Calculations on C₂H₄N₈O₆ (space group P1̄) with r²SCAN+rVV10 yield a Pugh's ratio B/G of 2.58, a longitudinal sound velocity of 3.61 km s⁻¹, a S-wave velocity V_S of 1.83 km s⁻¹, an average sound velocity of 2.05 km s⁻¹, a Debye temp. of 280 K and a minimum lattice contribution to the thermal conductivity of 0.86 W/(m K).

With r²SCAN+U, we obtain for LiLa₂WO₆ (space group P2₁/c) an energy offset ΔE to the next same-spin valence band of 2.41 eV.

Calculations on La₅Si₃O (space group P6₃/mcm) with r2SCAN yield a cell volume per atom of 25.9 Å³/atom.

Calculations on CrIrBr6 (space group C2) with HSE06 yield a calculated minimum direct band gap of 2.45 eV and a calculated E_g (with SOC) of 2.27 eV.

With r2SCAN, we obtain for La₅B₂O₂N₄ (space group C2/m) a calculated band-gap energy of 0.00 eV.

Calculations on CsIOF4 (space group Pnma) with r2SCAN yield a stiffness matrix element C11 of 16.3 GPa, a stiffness matrix element C12 of 9.8 GPa, a stiffness matrix element C13 of 9.0 GPa, a stiffness matrix element C22 of 22.0 GPa, a stiffness matrix element C23 of 9.1 GPa and a stiffness matrix element C33 of 29.6 GPa.

Calculations on CaAg₂InS₄ (space group I4̄2m) with r2SCAN yield an ε_2^inter(0.5 eV) of 0.00, an ε_2^inter(0.75 eV) of 0.23, an ε_2^inter(1 eV) of 0.65, an ε_2^inter(1.25 eV) of 0.60, an ε_2^inter(1.5 eV) of 0.88 and an ε_2^inter(2 eV) of 1.2.

Calculations on Li₂CeAgBi₂ (space group P3̄m1) with r2SCAN yield a ΔE_f of -0.66 eV/atom.

Calculations on HgPtCl₅ (space group C2/c) with r²SCAN+rVV10 yield a partial DOS of Hg 5d states at E_F per eV and Hg atom of 0.002, a partial DOS of Pt 5d states at E_F per eV and Pt atom of 0.25 and a partial DOS of Cl 3p states at E_F per eV and Cl atom of 0.045.

With r2SCAN, we obtain for Ca2NbPt4Ge3 (space group P-4m2) a density of electronic states at ε_F of 0.69 per eV per atom.

Calculations on ZrTiS6 (space group Pm) with r²SCAN+rVV10 yield a stiffness matrix element C44 of 20.4 GPa, a stiffness matrix element C55 of 10.1 GPa, a stiffness matrix element C66 of 33.2 GPa, a stiffness matrix element C15 of -0.3 GPa, a stiffness matrix element C25 of 0.7 GPa and a stiffness matrix element C35 of 1.7 GPa.

With HSE06, we obtain for Li₄HfTiO₆ (space group C2) a calculated band-gap energy of 5.07 eV.